Computed values

Rb3Ce3ZrS8 [R-3m]
functional: r2SCAN+rVV10
shortest Zr–S bond length: 2.61 Å
shortest Ce–S bond length: 2.83 Å
shortest Rb–S bond length: 3.32 Å

AuNbS2 [P-6m2]
functional: r²SCAN
shortest Au–S bond length: 2.32 Å
shortest Nb–S bond length: 2.47 Å

Sr2PtIn2 [C2/m]
functional: r²SCAN
shortest Pt–In bond length: 2.73 Å
shortest Sr–Pt bond length: 3.29 Å

RbTl2SeF [P21/m]
functional: r2SCAN+rVV10
shortest Tl–F bond length: 2.36 Å
shortest Rb–F bond length: 2.68 Å
shortest Tl–Se bond length: 3.01 Å

Zr12Co6Bi [Im-3]
functional: r²SCAN
shortest Zr–Co bond length: 2.36 Å
shortest Zr–Bi bond length: 3.25 Å

Tl3V2Cl9 [Cm]
functional: r2SCAN+U+rVV10
shortest V–Cl bond length: 2.30 Å
shortest Tl–Cl bond length: 3.27 Å

HfZr2Fe2Pd2As4 [Pm]
functional: r²SCAN
shortest Fe–As bond length: 2.44 Å
minimum Fe–Fe interatomic distance: 2.48 Å
shortest Pd–As bond length: 2.48 Å
shortest Zr–As bond length: 2.61 Å
shortest Hf–As bond length: 2.73 Å

AgIn(SO4)2 [R-3]
functional: r²SCAN
shortest S–O bond length: 1.45 Å
shortest In–O bond length: 2.15 Å
shortest Ag–O bond length: 2.82 Å

ordered Ba0.625Sr0.25Ca0.125 [Pmc21]
functional: r²SCAN
shortest Ba–Ca bond length: 4.17 Å
shortest Ba–Sr bond length: 4.22 Å

C7H11N3O4 [P21]
functional: r2SCAN+rVV10
shortest H–O bond length: 0.98 Å
shortest C–H bond length: 1.09 Å
minimum N–N interatomic distance: 1.14 Å
shortest C–O bond length: 1.21 Å

Ca8In3 [P-1]
functional: r²SCAN
shortest Ca–In bond length: 3.18 Å

Rh2Pt3Cu3 [Immm]
functional: r²SCAN
shortest Pt–Cu bond length: 2.66 Å
minimum Rh–Rh interatomic distance: 2.66 Å

Ga2AlAsSe3 [Cm]
functional: r2SCAN+rVV10
shortest Al–Se bond length: 2.31 Å
shortest Ga–Se bond length: 2.34 Å
shortest Ga–As bond length: 2.43 Å

Ba2Pd3As [Pmm2]
functional: r²SCAN
shortest Pd–As bond length: 2.46 Å
minimum Pd–Pd interatomic distance: 2.64 Å
shortest Ba–Pd bond length: 3.34 Å

Ca3Ag4Si4 [Immm]
functional: r²SCAN
minimum Si–Si interatomic distance: 2.30 Å
shortest Ag–Si bond length: 2.48 Å
shortest Ca–Si bond length: 3.19 Å

CsMo3O9 [C2/m]
functional: r2SCAN+U
shortest Mo–O bond length: 1.68 Å
shortest Cs–O bond length: 2.97 Å

K2ReBr6 [C2/m]
functional: r2SCAN+rVV10
shortest Re–Br bond length: 2.52 Å
shortest K–Br bond length: 3.31 Å

HfAu6Al [C2/m]
functional: r²SCAN
shortest Au–Al bond length: 2.71 Å
shortest Hf–Au bond length: 2.82 Å

CsKTe [P4/nmm]
functional: r2SCAN+rVV10
shortest K–Te bond length: 3.46 Å
shortest Cs–Te bond length: 3.78 Å

Hf4Rh7Sn6 [Im-3m]
functional: r²SCAN
shortest Rh–Sn bond length: 2.65 Å
shortest Hf–Rh bond length: 3.01 Å

Ba2Zn [I4/mmm]
functional: r2SCAN+rVV10
shortest Ba–Zn bond length: 3.47 Å

C12H15ClN2O2S [P-1]
functional: r2SCAN+rVV10
shortest H–N bond length: 1.04 Å
shortest C–H bond length: 1.08 Å
shortest C–O bond length: 1.26 Å
shortest C–N bond length: 1.31 Å
minimum C–C interatomic distance: 1.38 Å
shortest C–Cl bond length: 1.75 Å

LuCo2CmO6 [Pmc21]
functional: r2SCAN+U
shortest Co–O bond length: 1.90 Å
shortest Lu–O bond length: 2.21 Å
minimum Cm–O interatomic distance: 2.29 Å

LiGd4AuO8 [Cmmm]
functional: r²SCAN
shortest Li–O bond length: 1.95 Å
shortest Au–O bond length: 1.99 Å
shortest Gd–O bond length: 2.29 Å